Crystal, Space group, Case, Theory, Result, experimental value
RbAgO2, Cmcm, -, r2SCAN meta-GGA, E_f -0.77 eV/atom, -
YWN2, Pnma, (012) surface, r2SCAN+rVV10, E_vac − E_F 3.77 eV, -
α-Ga2O3, R-3c, -, r2SCAN meta-GGA, "lattice contribution to the thermal conductivity along a at 300 K (Boltzmann transport, r2SCAN functional) 14.13 W/(m·K); BTE-calculated b-direction phonon thermal conductivity κ_ph at 300 K in r2SCAN 14.13 W/(m·K); phonon thermal conductivity along the c axis at 300 K from r2SCAN Boltzmann transport calculations 16.86 W/(m·K); r2SCAN BTE mean free path Λ_50 at 50% thermal conductivity accumulation at 300 K 56.7 nm; r2SCAN-BTE orientationally averaged lattice thermal conductivity at 300 K in the isotopically pure limit 15.16 W/(m·K); four-phonon scattering rate of heat-carrying phonons normalized to their total rate at 300 K (Boltzmann equation, r2SCAN functional) 5.1 %", "Ga2O3 (β, C2/m): thermal conductivity = 21 W/(m K), thermal conductivity = 0.2 W/(cm K)"
Ca2La8Cr5Ti5O30, "P-1, triclinic", -, r2SCAN+U, largest site-resolved magnetic moment 2.37 Bohr magnetons; μ_0M 0.00 T; ferromagnetic stabilization energy relative to the lowest competing magnetic order -43 meV per magnetic atom, -